Calculated properties

formula & system & method & remark & binding energy E$_{b}$ of the tungsten 4f7/2 level with respect to the Fermi energy after calibration to one experimental line [eV] & W 4f7/2 binding energy shift relative to the substrate peak [eV] & W 4f7/2 initial-state shift vs. the substrate line [eV] & final-state relaxation term in BE(W 4f7/2) − BE(substrate W 4f7/2) [eV] \\
\hline
pristine tungsten (110) substrate & surface W atom (bonded to 10 W, and to N of the adsorbate; 0.1 Å above the adsorbate-free surface's top heavy atom) beside intact adsorbed SiMe3(NMe2), areal coverage of 0.88 per square nanometer & r2SCAN ΔSCF on r2SCAN+rVV10 geometries & its lab check passed, but had no case like this & 31.29 & -0.10 & 0.09 & -0.19 \\